Computed values

- a-InGaZnO<sub>4</sub> (cooling rate 3 K/ps), Ga atom (bonded to 4 O; 3.99 Å from the defect) at interstitial H (charge +1; as a hydroxyl; nearest metals Zn at 2.4 Å, Zn at 2.5 Å, In at 2.6 Å, Ga at 2.9 Å and In at 3.0 Å): HSE06 on r2SCAN geometries (remark: such values missed their lab check; a learned potential made the glass; includes a lasting rearrangement of the glass) ⁷¹Ga C_Q 15.2 MHz